Computed values

WC run on O3-type CoNaO₂, uniaxial [11̄00] strain of -0.5% (remark: doubtful) finished: orientationally averaged effective hole mass (harmonic average) = 4.359 m0
WC run on ordered GaSbP₁.₂₅As₀.₇₅ in Pmm2, lattice parameters set to Ga₄Al₄P₅As₃ values finished: average DOS within approximately ±0.4 eV of the Fermi level = 0.414 states/eV per atom
HSE12 run on C₃H₉IPb in P2₁/m finished: theoretical band gap Eg = 4.22 eV
MGGAC run on PbTi₂ in Cmcm finished: theoretical band gap Eg = 0.00 eV
GGA-PBEsol run on AlBaO₃ in Pm3̄m, lattice parameters set to BaInO₃ values finished: Voigt-Reuss-Hill Poisson ratio ν_VRH = 0.243, polycrystalline longitudinal elastic wave velocity vl = 4.391 km/s, vt (polycrystal) = 2.558 km/s, ΘD (elastic) = 344.3 K
r2SCAN+D3(BJ) run on AsAlNSb in P3m1, lattice parameters set to InAlNSb values finished: theoretical band gap Eg = 0.00 eV
GGA-PBEsol run on Ca₃SeTe₂ in P3̄m1 (remark: without LO-TO splitting) finished: highest phonon wavenumber at q = 0 (without LO–TO splitting) = 233 cm⁻¹
N12 run on ordered LaIr₂Ge₀.₅Si₁.₅ in P4̄m2, (001) biaxial strain, ε = -1.2% finished: energy relative to the unstrained structure = 4.348 meV atom⁻¹, mean biaxial stress (tension positive) = -3.323 GPa
HSE run on CoRh₅ in P3̄m1, (0001) biaxial strain, ε = +0.5% finished: net spin moment = 0.57 μB per atom
WC run on Bi₂GaZr₃Hf₃ in P6̄2m, (112̄0) biaxial strain, ε = +4.5% finished: average DOS within approximately ±0.2 eV of the Fermi level = 0.354 states/eV per atom
r²SCAN run on C54 TiGe2 in Fddd, -0.5% biaxial strain in the (010) plane finished: maximum distance from Ge to its first-shell neighbors = 2.915 Å, out-of-plane strain normal to (010) = 0.131 %
MS2 run on MoO₂ in R3m finished: theoretical minimum direct energy gap = 1.567 eV
r²SCAN run on ordered Hf₂Te₀.₅S₀.₅ in Amm2 finished: theoretical density = 11.25 g/cm^3, mean nearest-neighbor separation = 2.758 Å, lattice parameter a = 12.31 Å, b lattice parameter = 6.955 Å, c = 12.05 Å
r2SCAN+D3(BJ) run on SiHBr₃ in P6₃, pressure: 8 GPa finished: theoretical band gap Eg = 4.42 eV
PBEsol+DMFT run on FeCuSr₂O₃Se in P4/nmm, lattice parameters set to Ca₂CuFeO₃Se values finished: maximum long-time d-shell magnetic moment in the paramagnetic phase = 4.587 μ_B, maximum instantaneous local moment of a d shell = 4.625 μ_B
HSE run on Al₂Ga₂Sc in I4/mmm, lattice parameters set to YbGa₂Al₂ values finished: theoretical band gap Eg = 0.00 eV